DFT results

When CuAl₄Sb₃Te₂ (space group #119) is calculated with DD-r2SCANH with spin-orbit coupling, the DD-r²SCANH Eg(min. direct) − Eg(fundamental) is 0.00 eV.

When Ra₂SrBr₆ (space group #71) is calculated with DD-r2SCANH with spin-orbit coupling, the DD-r²SCANH Eg(min. direct) − Eg(fundamental) is 0.08 eV.